[DFT (PBE)] In2GaP3 [I-4m2], (100) surface, 4.0 Å film: VBM depth below vacuum = 5.26 eV
[r2SCAN meta-GGA] AlGa3As2P2(010) surface [Cm, No. 8], 9.8 Å film: VBM depth below vacuum = 5.47 eV
[rSCAN] BN [P-6m2, No. 187], two-dimensional (2D) nanosheet, 1 layer: VBM depth below vacuum = 6.12 eV
[DFT (PBE)] AlGaInP3(010) surface [Cm, No. 8], 3.9 Å film: VBM depth below vacuum = 5.66 eV